Q: What does r²SCAN give for PtGeAs in Pbca, #61?
A: The valence-band separation E_v1 − E_v2 is 0.36 eV.